Calculated properties

With GW (G0W0 from HSE06), we obtain for tetragonal LiAgCrO4 (space group I-4, tetragonal) (+3.6% uniaxial deformation along [001], cell otherwise fixed) a computed smallest direct gap of 4.885 eV and a median photon energy hν for optical transitions of 8.607 eV.
With DFT-HSE06, we obtain for hexagonal La3FeGaS7 (space group P63, hexagonal) (ferromagnetic) (remark: doubtful: it includes the strain energy of another functional's geometry) a formation energy from the elements of -1.7 eV/atom.